First-principles data

orthorhombic strontium dysprosium oxide SrDy2O4 (space group Pnma, no. 62) by r2SCAN meta-GGA => crystal density 7.75 g/cc, signed distance to the hull of all other phases (positive above) -10 meV per atom
Fe15Pd (space group Pm-3m) by r2SCAN meta-GGA => crystal density 8.19 g/cc, signed distance to the hull of all other phases (positive above) 1 meV per atom, energy of cohesion 4.65 eV per atom, DOS at E_F 0.66 per eV per atom
hexagonal terbium gold germanide TbAuGe (space group P6_3mc, no. 186) by r2SCAN meta-GGA => crystal density 11.32 g/cc, signed distance to the hull of all other phases (positive above) -101 meV per atom, DOS at E_F 0.13 per eV per atom
orthorhombic zirconium titanium nitride Zr2TiN3 (space group Immm, no. 71) by r2SCAN meta-GGA => crystal density 6.68 g/cc, signed distance to the hull of all other phases (positive above) 63 meV per atom, energy of cohesion 6.96 eV per atom, DOS at E_F 0.38 per eV per atom
cubic Sc-Ir-Zn compound Sc3Ir4Zn (space group Im-3m, no. 229) by r2SCAN meta-GGA => crystal density 12.83 g/cc, signed distance to the hull of all other phases (positive above) 14 meV per atom, energy of cohesion 6.14 eV per atom, DOS at E_F 0.32 per eV per atom
cubic In2Ge2O7 by r2SCAN meta-GGA => crystal density 7.00 g/cc, signed distance to the hull of all other phases (positive above) -8 meV per atom, energy of cohesion 4.79 eV per atom
rhombohedral gallium selenide Ga3Se (space group R-3m, no. 166) by r2SCAN meta-GGA => crystal density 6.01 g/cc, signed distance to the hull of all other phases (positive above) 224 meV per atom, energy of cohesion 2.88 eV per atom, DOS at E_F 0.32 per eV per atom
monoclinic tin selenide Sn5Se7 (space group C2/m, no. 12) by r2SCAN+rVV10 => crystal density 5.91 g/cc, signed distance to the hull of all other phases (positive above) 27 meV per atom, energy of cohesion 3.43 eV per atom, DOS at E_F 0.19 per eV per atom